compound & space group & theory & enthalpy of formation [eV atom⁻¹] \\
\hline
Ta$_{6}$SiC$_{2}$ & P$\bar{6}$ & PET-MAD-S 1.6 (machine-learned potential) & -0.25 \\
TiIrGe & P-6m2 & TM & -0.78 \\